{"compound": "F3LiMn", "space_group": "R3c", "method": "r²SCAN+U", "shear modulus [GPa]": 32, "Young's modulus [GPa]": 82}
{"compound": "CsZn2Sb2", "space_group": "I4/mmm", "method": "r2SCAN", "shear modulus [GPa]": 15, "Young's modulus [GPa]": 39}
{"compound": "C4CoSc3", "space_group": "Immm", "method": "PBEsol", "shear modulus [GPa]": 132, "Young's modulus [GPa]": 324}
{"compound": "NaO6SrTaW", "space_group": "P4mm", "method": "r2SCAN", "shear modulus [GPa]": 98, "Young's modulus [GPa]": 254}
{"compound": "AgNbSe3", "space_group": "Pnma", "method": "r²SCAN+rVV10", "shear modulus [GPa]": 10, "Young's modulus [GPa]": 26}
{"compound": "Cs3TaTe4", "space_group": "Pnma", "method": "r²SCAN+rVV10", "shear modulus [GPa]": 6, "Young's modulus [GPa]": 15}
{"compound": "Al12Cu12Sc5", "space_group": "I-43m", "method": "PBEsol", "shear modulus [GPa]": 53, "Young's modulus [GPa]": 138}
{"compound": "SrI2·6H2O", "space_group": "P321", "method": "r²SCAN+rVV10", "shear modulus [GPa]": 8, "Young's modulus [GPa]": 22}
{"compound": "ZnBeO2", "space_group": "Pna21", "method": "r2SCAN", "shear modulus [GPa]": 88, "Young's modulus [GPa]": 228}
{"compound": "Al2GaZn", "space_group": "R3m", "method": "r²SCAN+rVV10", "shear modulus [GPa]": 23, "Young's modulus [GPa]": 63}
{"compound": "Cu8O23Sr16", "space_group": "P-1", "method": "r²SCAN+U", "shear modulus [GPa]": 57, "Young's modulus [GPa]": 145}
{"compound": "B3Re2", "space_group": "R-3m", "method": "r²SCAN+rVV10", "shear modulus [GPa]": 185, "Young's modulus [GPa]": 472}